First-principles data

compound  space group  case  method  result
MgPbMn2Te4  R3m  on the lattice of MgHgMn2Te4  PBEsol  average DOS within approximately ±0.2 eV of the Fermi level 0.346 states/eV per atom; spin polarisation near the Fermi level -39.59 %; maximum site-projected spin moment 4.320 Bohr magnetons
RbCuWO4  I-4  -  HSE06  atomic volume 19.7 A^3/atom